Q: What does DFT-HSE06 give for W on Hf's site in monoclinic HfO2 in P21/c (charge -2, spin 1, about C1 symmetry, nucleus: W with 6 O at 2.03 to 2.36 Å, part of the defect and with the most spin) (remark: transition-metal guests' couplings missed their lab check; this charge is never the stable one; the orbital term is left out, and may be large; the isotropic part lacks core polarization; in a test radical the isotropic part was over 25% off the all-electron value)?
A: The ¹⁸³W anisotropic HFCC (A∥ − A_iso)/2 is 6.77 MHz.